InMnNi2 in I4/mmm by r²SCAN => CIE 1976 lightness 76, redness (a*) -4, b* value 13, C*_ab 14
NbHfCa2N4 in P2/m by r²SCAN => magnitude of the Nb quadrupole coupling constant 16.3 MHz, frequency of the uppermost Nb NQR line 2.56 MHz
CoLi6OF6 in C2/m by r²SCAN+U shifted to the HSE06 gap => n(589 nm) for E ⊥ bc 1.47, c-axis refractive index at 589 nm 1.56, refractive index n_b at 589 nm 1.57
BaCsAsSe4 in P21/m by r²SCAN+rVV10 shifted to the HSE06 gap => calculated onset energy in excess of the band gap E_g 0.19 eV, energy at which direct absorption first reaches 10 per micrometre 2.77 eV, α_dir(589 nm) 4.5 per μm, ideal solar cell efficiency for a 0.5 μm thick absorber with direct absorption only 22.0 %
Ca4GeSi in R-3m by r²SCAN => calculated band gap E_g 0.80 eV
CuCoSc2C in P4/mmm by r²SCAN => CIE 1976 lightness 73, redness (a*) -3, b* value 1, C*_ab 3
CaIr5Zn7 in Imm2 by r²SCAN => imaginary dielectric function ε_2 (interband only) at 3 eV 10, imaginary dielectric function ε_2 (interband only) at 5 eV 7.3
Cu3Ni in P63/mmc by r²SCAN => bulk modulus K 179 GPa